## Zr2FeSi2 (P4/mbm)
r²SCAN results
volume: 15.9 Å³/atom

## IrPtNi3Al5 (P4mm)
SevenNet-0 (machine-learned potential) results
remark: without LO-TO splitting
highest zone-center phonon: 340 cm-1

## L12 NbRh3, substitutional silicon on the rhodium site, 16.7% Si doping
r²SCAN results
density of states within about 0.4 eV of the Fermi level: 0.799 states/eV per atom

## Nb10Si6C (P-31m), neutral carbon interstitial, simulation box of 34 atoms
r²SCAN results
density of states within about 0.4 eV of the Fermi level: 0.461 states/eV per atom

## Ti2PtNiSi2 (R3m), neutral Pt-on-Ti antisite (10-fold site), 24-atom cell, from the pure elements
GGA-PBEsol results
formation energy: 3.51 eV

## Mg2Ga2S5 (P-3m1), neutral interstitial hydrogen atom, simulation box of 36 atoms
r2SCAN+rVV10 results
calculated widest gap near the Fermi level: 2.055 eV
calculated gap between filled and empty levels: 0.000 eV

## MgFe4Rh5 (P4/mmm), (110) surface, 8.4 Å film
HSE results
magnetic moment: 1.83 μB/atom

## RbYTl2Cl6 (R3), neutral thallium-site vacancy (site 2 of 2), simulation box of 30 atoms
r²SCAN results
remark: doubtful
net spin moment of the cell: 1 μB

## Ag2Al2STe3 (C2), substitutional antimony on the sulfur site, 1 in every 6 substituted
r²SCAN results
substitution energy: 2.34 eV

## AuAsTe (C2/m), (100) surface, 11.5 Å film
r2SCAN+rVV10 results
density of states within about 0.2 eV of the Fermi level: 0.137 states/eV per atom

## Ca3Mg2Ga (Cmmm), (100) surface, 8.0 Å film
PET-OMat-S (machine-learned potential) results
surface energy: 0.54 J/m2

## SrZn2F6(11-20) slab (P-31m), 5.3 Å thick layer
HISS results
calculated smallest direct gap: 7.998 eV

## CdGa4Bi4S (R3m), (010) surface, 8.9 Å film
r2SCAN+D4 results
electron affinity: 3.76 eV

## Ta2TiSi2C5 (P3m1), substitutional germanium on the carbon site (next to 4 Si), 1 in every 15 substituted
GGA-PBEsol results
substitution energy: 1.07 eV

## TaSn3S2Se6 (P2/m), two-dimensional crystal, layer count 1
DFT-LDA results
remark: doubtful
work function: 5.62 eV

## AsSeCl (C2/m), two-dimensional crystal, layer count 1
r2SCAN+D3(BJ) results
cleavage energy: 0.27 J/m2